DFT results

According to r²SCAN, a Mo–H defect pair (Mo_{W}–H_{i}) in 2H-WS2 (2H polytype, at the measured lattice, charge +1, atom: S with 2 W at 2.39 to 2.40 Å and 1 Mo at 2.40 Å, 2.4 Å from the defect) has a ground-state q_Bader(S) of -0.64 e and a defect-induced change in the Bader charge on sulfur of 0.04 e.

At the r2SCAN on r2SCAN+rVV10 geometries level, an S atom (in ClOS; bonded to O and Cl, and to O of the surface) of reacted SOCl2 (split into ClOS (on Hf and O) and Cl (on Hf)) on HfO2(-111) (monoclinic, clean surface) (coverage = 0.76/nm2) (remark: other products may be lower) shows a Bader atomic charge q(S) in the electronic ground state of 2.24 e.

At the r2SCAN on r2SCAN+rVV10 geometries level, an S atom (bonded to 2 H, and to Zr of the surface; donating an H bond to O) of intact adsorbed H2S on ZrO2(-111) (monoclinic, clean surface) (coverage = 0.75/nm2) (remark: at best metastable, as a reacted form is lower) shows a Bader atomic charge q(S) in the electronic ground state of -0.13 e, a Bader charge of S with the core hole (hole charge included) of -0.12 e and an extra electrons in the adsorbate's Bader volumes with the core hole relative to the ground state (overestimate of charge transfer) of 0.25.

At the r2SCAN on r2SCAN+rVV10 geometries level, an S atom (bonded to 2 O, and to Ni of the surface) of intact adsorbed SO2 on clean NiSi(010) surface (indexed in Pnma with b as the shortest axis) (coverage = 0.89/nm2) (remark: the thin slab distorts; the surface is metastable, as it has a lower form) shows a Bader atomic charge q(S) in the electronic ground state of 1.25 e, a Bader charge of S with the core hole (hole charge included) of 0.82 e and an extra electrons in the adsorbate's Bader volumes with the core hole relative to the ground state (overestimate of charge transfer) of 0.82.

According to r2SCAN on r2SCAN+rVV10 geometries, an S atom (in SH; bonded to H, and to La of the surface; accepting 5 H bonds from O) of reacted H2S (split into SH (on La) and H (on O)) on hydroxylated hexagonal La2O3(0001), with 10.0 OH per nm² (coverage 0.83 per nm²) (remark: one of several forms of this termination; the surface is metastable, as it has a lower form; other products may be lower; a little less sure, as it converged slowly) has a Bader charge of S with the core hole (hole charge included) of -0.32 e and an extra electrons in the adsorbate's Bader volumes with the core hole relative to the ground state (overestimate of charge transfer) of 0.23.

According to r²SCAN, S_{i} diffusion in Ni2Al3 [No. 164] (kick-out geometry at rest (S replaces Ni, which is ejected), at the highest saddle point of 3D diffusion, 5 nearest-neighbour Al, Ni host atoms relaxed off their sites) has a Bader charge on S of -1.89 e and a V_Bader(S) of 23.0 Å³.

At the r2SCAN on r2SCAN+rVV10 geometries level, an S atom (bonded to 2 O, and to 2 Ru of the surface) of intact adsorbed SO2 on (2×2)-O/Ru(0001) (0.25 ML, hcp hollow) (coverage = 0.99/nm2) shows a Bader atomic charge q(S) in the electronic ground state of 1.86 e, a Bader charge of S with the core hole (hole charge included) of 1.32 e and an extra electrons in the adsorbate's Bader volumes with the core hole relative to the ground state (overestimate of charge transfer) of 0.96.

According to r²SCAN, interstitial S in TiC [Fm-3m] (most stable site, S takes a site of C and pushes that atom out, S next to 6 Ti, host C displaced off the lattice sites) has a Bader charge on S of -1.24 e and a V_Bader(S) of 16.1 Å³.

According to r²SCAN, a S–Zn defect pair (SO–ZnGa) in β-Ga2O3 [No. 12] (charge -1, on the O site with 3 Ga at 1.84 to 1.94 Å and the Ga site with 4 O at 1.84 to 1.87 Å, atom: S with 1 Zn at 2.21 Å, 2 Ga at 2.25 Å and 4 O at 2.85 to 2.86 Å, part of the defect) has a ground-state q_Bader(S) of -0.98 e.

At the r²SCAN level, S on Ge's site next to a vacancy of Ge in diamond-cubic Ge [Fd-3m] (at the measured lattice, charge 0, atom: S with 3 Ge at 2.42 Å, part of the defect) (remark: the ground state's spin is unsure) shows a ground-state q_Bader(S) of -0.74 e.

At the r²SCAN level, interstitial S in NbAl3 [I4/mmm] (most stable site, S next to 3 Al and 2 Nb) shows a Bader charge on S of -2.10 e and a V_Bader(S) of 19.5 Å³.

According to r²SCAN, substitutional Re on the Mo site (ReMo) in 2H-MoS2 (2H polytype, at the measured lattice, charge +1, atom: S with 1 Re at 2.38 Å and 2 Mo at 2.40 Å, 2.4 Å from the defect) has a ground-state q_Bader(S) of -0.55 e and a defect-induced change in the Bader charge on sulfur of 0.07 e.

At the r²SCAN level, interstitial S (S_{i}) in TiAl3 [No. 139] (most stable position, S coordination: 2 Ti + 4 Al) shows a Bader charge on S of -2.25 e and a V_Bader(S) of 21.2 Å³.